First-principles data

[DFT (r2SCAN)] CuZn15 [P-6m2]: ratio of absorption cross-section to particle volume for a small sphere suspended in water at wavelengths of 400 to 700 nm = 4.8 μm²/μm³, ratio of absorption cross-section to particle volume for a small sphere suspended in water at wavelengths of 700 to 1350 nm = 2.9 μm²/μm³
[DFT (r2SCAN)] Cu3MgO4 [Pmm2]: ΔHf = -1.26 eV/atom
[r2SCAN+rVV10] Cs3CeBi2S6 [C2/m]: ΔE_hull = 0.0 meV per atom, cohesive energy = 3.86 eV/atom, mass per unit volume = 5.20 g/cm³, E_form (SOC) = -1.278 eV/atom
[r2SCAN+rVV10] Sr4GeAs4 [P-43n]: mean Sr Bader volume = 20.5 Å^3, mean Ge Bader volume = 17.0 Å^3, mean As Bader volume = 40.5 Å^3
[DFT (r2SCAN)] NiTi3S6 [P-31c]: shear modulus of elasticity = 51.7 GPa, E = 124 GPa, transverse contraction ratio = 0.20, mass per unit volume = 3.82 g/cm³, bulk modulus −V(∂P/∂V) = 68.2 GPa, universal anisotropy index A^U = 0.34
[DFT (r2SCAN)] In2Si2O7 [C2/m]: electron effective mass along [010] = 0.37 m_e, effective electron mass at 16° to the a* axis = 0.37 m_e, electron m* at 16° relative to the c axis = 0.43 m_e
[r2SCAN with spin–orbit coupling] LaAg(CO3)2 [C2/c]: SOC-corrected r2SCAN band gap = 3.64 eV
[DFT (r2SCAN)] Lu3TaO7 [P-1]: compression modulus = 173 GPa
[DFT (r2SCAN)] SrPdCu2Ga [Imm2]: ε1 at 633 nm = -10, imaginary dielectric function ε2(633 nm) = 11
[DFT (r2SCAN)] Ce2MgPd3Si4 [P-4m2]: magnetic moment = 0.00 μ_B/atom
[r2SCAN+rVV10] La6CBi3 [P21/c]: mean La Bader volume = 28.8 Å^3, mean C Bader volume = 19.6 Å^3, mean Bi Bader volume = 45.2 Å^3
[DFT (r2SCAN)] La6AgIn2 [P-62m]: shear modulus of elasticity = 16.0 GPa, E = 41.8 GPa, transverse contraction ratio = 0.30, mass per unit volume = 6.59 g/cm³, bulk modulus −V(∂P/∂V) = 34.3 GPa, universal anisotropy index A^U = 0.27